Calculated properties

Calculations on an I atom (bonded to Hf; one of 4 alike) of intact adsorbed HfI4 on amorphous SiO2 (OSiMe3: 2.1 nm⁻², OH: 2.1 nm⁻²) (surface coverage 0.69 nm⁻²) with PBEsol ΔSCF on r2SCAN+rVV10 geometries (remark: its lab check passed, but had no case like this; one small patch, and a learned potential made the glass; the surface is metastable, as it has a lower form) yield a BE(I 3d5/2) relative to E_vac of the surface prior to adsorption (single-line experimental calibration) of 623.83 eV. Calculations on the gas-phase dissociative electron attachment e⁻ + NbMe5 → NbMe4 + CH3⁻ with CCSD(T)//ωB97X-D3(BJ) (remark: not checked against measurements) yield a thermodynamic threshold energy at 0 K of 1.95 eV. Calculations on Mg-site Ti (TiMg) in magnesium aluminum oxide spinel (Fd-3m, #227) (optimal growth conditions for doping, Ti at -1.02 eV and Mg at -1.63 eV on a chemical-potential scale where the pure elements are 0) with r2SCAN with HSE06 band edges (remark: not checked against measurements) yield an energy of formation for net charge +2 with the electron chemical potential at the VBM of -7.54 eV, an energy of formation for net charge +1 with the electron chemical potential at the VBM of -3.63 eV, an energy of formation for net charge 0 with the electron chemical potential at the VBM of 1.78 eV and a midgap formation energy of -0.36 eV. With ωB97M-V//ωB97X-D3(BJ), we obtain for gaseous Cu(acac)(thf) (name: (acetylacetonato)(tetrahydrofuran)copper) (remark: not checked against measurements; the ion is at best metastable; a dipole-bound anion wouldn't show in this basis) an EA_ad (anion is a loosely bound fragment complex) of -0.21 eV. With HSE06 on r2SCAN geometries, we obtain for an O atom (bonded to 2 Ga and 2 Zn; 2.20 Å from the defect) at an O vacancy with one H 3.4 Å away (charge +1; as H on metal; the missing O was bonded to 2 Ga and 1 Zn; the metals nearest to the vacant site are Ga at 1.7 Å, Ga at 2.0 Å, Zn at 2.1 Å, Ga at 3.3 Å and Zn at 3.4 Å) in amorphous Ga-Zn oxide (Ga:Zn = 2:1) (remark: such values missed their lab check; a learned potential made the glass) a C_Q(¹⁷O) of 2.67 MHz. Calculations on an O atom (bonded to 1 In and 2 Ga; 2.49 Å from the defect) at an O vacancy holding two H (charge 0; as two H on metals; the missing O was bonded to 1 In, 1 Ga and 1 Zn; nearest metals Ga at 1.8 Å, Zn at 1.9 Å, In at 2.2 Å, Ga at 3.2 Å and Ga at 3.5 Å) in amorphous In-Ga-Zn-O (In:Ga:Zn = 3:2:1) with r2SCAN meta-GGA (remark: not checked against measurements; a learned potential made the glass; with the core hole its sign may differ) yield an initial-state O 1s binding energy relative to the average for oxygen in the defect-free film of 0.17 eV and an O 1s binding energy shift without final-state effects, relative to the same atom in the absence of the defect of -0.12 eV. With HSE06 on r2SCAN geometries, we obtain for an O atom (bonded to 2 In, 1 Ga and 1 Zn; to 1 In, 1 Ga and 1 Zn without the defect; 3.37 Å from the defect) at an O vacancy with one H 2.2 Å away (charge -1; as H on metal; the missing O was bonded to 2 In and 1 Ga; the metals nearest to the vacant site are In at 1.4 Å, In at 1.9 Å, Ga at 2.9 Å, Zn at 3.0 Å and Ga at 3.1 Å) in low-density amorphous InGaZnO4 (5.53 g/cm³) (remark: such values missed their lab check; a learned potential made the glass; it may ionize in a larger cell; metals trap two of the electrons, and in HSE06 such forms are almost never as stable as charge +1) a C_Q(¹⁷O) of 4.63 MHz. With rev-vdW-DF2, we obtain for the reaction Ni(acac)* → Ni(CH3C(O)CHC(CH2)O)* + H* on Al-terminated Ni2Al3(10-11) (acac: acetylacetonate) (remark: this method missed its lab check; the barrier may be too low, as DFT didn't follow the whole path) an Ea from the adsorbed reactant of 0.31 eV. Calculations on the product complex of the gas-phase ligand exchange CrO2Cl2 + AlI3 → CrO2ClI + AlClI2 (singlet) with PBE0-D3(BJ)//ωB97X-D3(BJ) (remark: not checked against measurements) yield an enthalpy at 298 K with respect to the infinitely separated reactants of -108.4 kJ mol⁻¹. With r2SCAN (VASP), we obtain for N-site Bi at the (111) ISF in cubic aluminum nitride (F-43m, #216) (charge state 0) a ΔV_rel at a site remote from the fault plane of 26.5 Å^3. With HSE06 hybrid DFT, we obtain for interstitial Al (Al_i) in cubic MgZn7Se8 (F-43m, #216) (alloy with an ordered atomic arrangement) (remark: the guest may have taken a host atom's site; this charge state isn't settled) an Al–Se nearest-neighbour bond length for charge +3 of 2.39 Å and an Al–Zn nearest-neighbour bond length for charge +1 of 2.44 Å. With r2SCAN meta-GGA, we obtain for a free-standing [110] nanowire (d = 0.84 nm) of tetragonal ditantalum silicide (I4/mcm, #140) (30 atoms per unit cell, composition Ta20Si10) (remark: partly reconstructed from the ideal cut; magnetic here, unlike the bulk, perhaps spuriously; another spin state competes) an electronic density of states at the Fermi energy, N(EF) of 0.367 states/(eV atom). Calculations on the surface reaction CH3CCHC_ads → CH2CCHC_ads + H_ads on single-crystal Ir(100) with harmonic transition-state theory on rev-vdW-DF2 (remark: this method missed its lab check on barriers) yield a log10 of the rate constant of the forward reaction in s⁻¹ at 200 °C of 6.4, a log10 of the rate constant of the forward reaction in s⁻¹ at 300 °C of 7.5, a log10 of the rate constant of the forward reaction in s⁻¹ at 400 °C of 8.3 and a log10 of the reverse rate constant in s⁻¹ at 300 °C, per site at unit coverages of 5.3. With r2SCAN meta-GGA, we obtain for an As dangling bond (backed by three Ga) with added H near the interface of HfO2 on GaAs(110) (1.1 Å into the GaAs from interface 2, the lower (110) face of GaAs against HfO2) (remark: one site in one model; shallow levels aren't counted; a lower structure may be missing) a sole stable charge state within the GaAs band gap of 0.00 e. Calculations on Al-site Rh (RhAl) in tetragonal InAlP2 (P-4m2, #115) (optimal growth conditions for doping, Rh at -1.3 eV and Al at -1.03 eV on a chemical-potential scale where the pure elements are 0) with r2SCAN with HSE06 band edges (remark: the defect may not keep this charge in a larger cell; not checked against measurements) yield an energy of formation for net charge +3 with the electron chemical potential at the VBM of 2.52 eV. With r2SCAN meta-GGA, we obtain for interstitial W at the perfect screw dislocation in Si (Fd-3m) (Burgers vector 1/2⟨110⟩, line along ⟨110⟩, core structure: glide set, reconstructed with a double period, one defect per 15.4 Å of line) a shortest bond length of W at the dislocation core in the 0 charge state of 2.40 Å, a net atomic charge of W at the dislocation core from Löwdin population analysis, charge state 0 of 0.24 e, a distance of the lowest-energy site from the dislocation core centre, charge state 0 of 1.9 Å and an excess Voronoi cell volume in the defect-free core at its preferred segregation site (charge state 0) of 1.9 %. Calculations on (Zn, Ge)-codoped w-AlN with Zn on 4.17% and Ge on 4.17% of cation sites (stress-free, one Al44Zn2Ge2N48 SQS, most favourable unconstrained ferroelectric reversal path identified in a cell of 48 f.u.) with DFT-LDA (remark: not checked against measurements) yield an energy barrier for polarization reversal of 94.9 meV per formula unit. Calculations on the Hf–C complex (HfAl–CAl) in α-aluminium oxide (R-3c, #167) (charge +1, spin 1/2, about C3 symmetry, nucleus: Al with 6 O at 1.77 to 2.21 Å, 3.0 Å from the atom with the most spin, mean of 3 alike) with HSE06 hybrid DFT (remark: this charge is never the stable one; the sign means little, as η is near 1) yield an aluminum-27 nuclear quadrupole coupling eQV_zz/h of -7.17 MHz and an asymmetry parameter η of 0.96. With r2SCAN meta-GGA, we obtain for O on As's site next to Zn on Ga's site in zinc-blende GaAs (F-43m) (charge 0, C3v symmetry) a mean bond length d_O–Ga from the defect O to its 3 nearest Ga atoms (64-atom host supercell, 1×1×1 k-mesh) of 2.023 Å and a net integrated spin magnetization of 0 μB. Calculations on an O vacancy with added 2 H near the interface of amorphous Al2O3 on β-Ga2O3(-201) (3.1 Å into the amorphous Al2O3 from interface 1) with HSE06 hybrid DFT (remark: one site in one model; its depth differs with its charge) yield a total spin magnetisation in charge state +2 of 0.00 μB. Calculations on Li-site Pt (PtLi) in ferroelectric lithium tantalate with DD-RSH-CAM yield a Pt–O nearest-neighbour bond length for charge +3 of 1.97 Å, an off-center distance of the Pt dopant, charge state +3 of 0.33 Å, a Pt–O nearest-neighbour bond length for charge +2 of 2.01 Å, an off-center distance of the Pt dopant, charge state +2 of 0.27 Å, a Pt–O nearest-neighbour bond length for charge +1 of 2.04 Å and an off-center distance of the Pt dopant, charge state +1 of 0.26 Å. Calculations on the ligand transfer F* + SiBr(CH3)3 → Br* + SiF(CH3)3, which hands Br to a top Li atom (originally bonded to 5 F) on (100) surface of LiF (A = 1.18 nm² per surface cell) with RPBE//r2SCAN+rVV10 (remark: not checked against measurements) yield an adsorption energy of the unreacted molecule (negative = exothermic) of 0.34 eV, an energy change from the separated reactants to the products as adsorbed, desorption not included of 1.02 eV and a reaction energy with the surface in its lowest-energy configuration found, separated reactants to separated products of 0.12 eV. Calculations on Al-site Mn (MnAl) in zinc-blende aluminium phosphide with r2SCAN with HSE06 band edges (remark: such peaks were too low in GaN; this method missed its lab check on levels) yield a photoluminescence peak energy for radiative recombination of a conduction-band electron with the defect in charge state 0 of 1.11 eV. With r2SCAN with HSE06 band edges, we obtain for Zn-site Pt (PtZn) in zinc(II) selenide a ZPL (h⁺ capture at q = -1) of 1.70 eV, a lattice relaxation energy for hole capture by the -1 charge state of 0.23 eV, a ⟨ħω⟩ (h⁺ capture, initial q = -1) of 21 meV, a S (Huang–Rhys, lower bound) for h⁺ capture at q = -1 of 11.0, a crossing-point barrier for nonradiative multiphonon hole capture by the center in charge state -1 of 2.34 eV and a 300 K emission peak width (FWHM) for capture of a VBM hole by the -1 charge state of 0.26 eV. Calculations on the band of the skeletal bend at Ru bonded to C and 9 Ru (mixed with the skeletal bend at CH2 bonded to C and three Ru; antisymmetric Ru-C stretch of CH2 bonded to C and three Ru; 2 modes per cell) at the reacting site after the step ZnEt* → Zn* + Et* (earlier: ZnEt2 dissociates at its bond to Et) on clean Ru(0001) surface (A_cell = 1.0 nm²) with rev-vdW-DF2 (remark: not checked against measurements; the product may have lower forms) yield an infrared intensity I⊥ (per cell, field perpendicular to the surface plane) of 0.0 km/mol. Calculations on a single Fe adatom at a close-packed step on the Mo(110) surface with DFT (PBEsol) (remark: the same calculation in r2SCAN+rVV10 missed its lab check on metal adatoms) yield an adsorption energy at the base of the step, with respect to an isolated atom (negative means binding) of -5.402 eV. Calculations on single-layer SnS-type SnGeSe2 with upper Ge/Se and lower Sn/Se atoms (whole-cell coherent switching, frozen lattice) with r2SCAN+rVV10 (remark: not checked against measurements) yield an energy barrier ΔE for ferroelectric switching of 288.33 meV per 4-atom cell. With HSE06 hybrid DFT, we obtain for Sn-site Mo (MoSn) in rutile stannic oxide (charge 0, spin 1, about C2h symmetry, nucleus: Sn with 6 O at 2.06 to 2.09 Å, 3.72 Å from the atom with the most spin, mean of 4 alike) a net unpaired spin inside the atomic Voronoi polyhedron of 0.005 electrons, an atomic s spin population ρs (PAW sphere) of 0.004 electrons, a local p-channel spin population (PAW-sphere projection) of 0.003 electrons and a d-projected spin magnetization within the atom's PAW sphere of 0.001 electrons. With HSE06 (relaxed in HSE06), we obtain for an H-occupied O vacancy in amorphous Ga-Sn oxide with Ga:Sn = 1:1 (mean over sites, EF = E_CBM, vs. ½O2 and ½H2) (remark: a learned potential made the glass; not checked against measurements; some of its traps are shallow in r2SCAN, and may ionise in a larger cell; at some sites another trap is over 1 eV lower) a defect formation energy, q = -1 of 4.27 eV. Calculations on an O atom (bonded to 1 In and 2 Ga; 3.65 Å from the defect) at an O vacancy (charge +2; the missing O was bonded to 2 In and 1 Ga; nearest metals Ga at 2.0 Å, In at 2.1 Å, In at 2.5 Å, In at 3.0 Å and In at 3.2 Å) in In-Ga-O in the amorphous phase (In:Ga at. ratio 1:2) with LAK on r2SCAN geometries (remark: such values missed their lab check; a learned potential made the glass) yield a C_Q(¹⁷O) of 6.52 MHz. Calculations on missing O atom with H added, near the boundary of amorphous SiO2 on amorphous InGaZnO4 (a-SiO2 side of interface 2, d = 1.5 Å) with r2SCAN meta-GGA (remark: one site in one model; includes a wider rearrangement of the stack; an unsure charge correction; the passivant doesn't stay bonded at the defect; not checked against measurements) yield a H binding energy with EF at the valence band edge of a-InGaZnO4 (free-atom reference, positive = bound) of 4.78 eV, an E_bind of H (isolated-atom reference, positive = stable against loss of the atom), EF at mid-gap of amorphous InGaZnO4 of 4.02 eV and a hydrogen binding energy (positive when bound, relative to the free atom) for EF at the bottom of the conduction band of amorphous InGaZnO4 of 3.27 eV. Calculations on O-site Cl (ClO) in monoclinic zirconium oxide (P21/c, #14) (+3 charge state, on the oxygen site with 3 zirconium neighbors between 2.05 and 2.16 Å) with r2SCAN meta-GGA (remark: metastable, as the same atoms form a lower defect) yield an O Bader charge averaged over 2 atoms located 3.4 Å from the center of the defect of -1.31 e, a Bader charge of one O atom 3.5 Å from the defect center of -1.31 e, a Bader charge of one O atom 4.2 Å from the defect center of -1.32 e and a Bader charge of one O atom 4.3 Å from the defect center of -1.33 e.